When B on Si's site at the 90° Shockley partial in Si [Fd-3m] (Burgers vector 1/6⟨112⟩, line along ⟨110⟩, glide plane (111), core structure: glide set, with the single-period reconstruction, one defect per 15.4 Å of line) is calculated with dielectric-dependent r2SCAN hybrid on r2SCAN geometries (remark: the same calculation in r2SCAN missed its lab check), the binding energy to the dislocation (positive if they attract, charge -1) is 0.44 eV.